[DFT (PBEsol)] Pb2TiNbO6 (P4/mmm): mean density of states in a window of roughly ±0.2 eV centred on EF = 0.242 states/eV per atom, G_Hill = 76.97 GPa, VRH Young's modulus = 203.6 GPa, elastic stiffness c11 = 344.1 GPa, elastic stiffness c12 = 116.7 GPa, elastic stiffness c13 = 115.7 GPa
[DFT (PBEsol)] trigonal GaAl5N3As3 (P3m1, trigonal): formation energy from the elements = -0.5 eV/atom
[DFT (PBEsol)] K2Mg2PAs (P4mm) (remark: doubtful): harmonic average of the effective mass of holes over crystal directions = 0.669 m_e
[DFT (LDA)] orthorhombic Sc2CuGa3 (Pmm2, orthorhombic): mean density of states in a window of roughly ±0.4 eV centred on EF = 0.545 states/eV per atom